First-principles data

1. (110)-oriented tetragonal Ti2CN surface in P4/mmm, #123, 8.5 Å thick layer: LDA (remark: doubtful: it includes the strain energy of another functional's geometry) E_surf 1.84 J/m2
2. (10-10)-oriented hexagonal ZrReSi surface in P-62m, #189, 12.0 Å thick layer: r²SCAN (remark: doubtful: it includes the strain energy of another functional's geometry) E_surf 2.90 J/m2